Crystal & Space group & Method & Remark & Result \\
\hline
ThU$_2$Sb$_2$As$_3$ & P4/nmm, No. 129 & r²SCAN & - & density ρ 9.43 g/cm^3; energy above the lowest-energy combination of other phases 23 meV atom⁻¹; E$_{coh}$ per atom 4.83 eV per atom; DOS at E$_F$ 0.38 per eV per atom \\
NdMg2Pt3Ga3 & Amm2 & r²SCAN & 4f moments left out & total magnetic moment per atom 0.0 μB per atom \\
La2CoTiO6 & P21/c & r2SCAN+U & - & computed smallest direct gap 3.03 eV \\
holmium lutetium sulfide (HoLuS$_3$) & R3c, No. 161 & r2SCAN+rVV10 & 4f moments left out & total magnetic moment per atom 0.0 μB per atom \\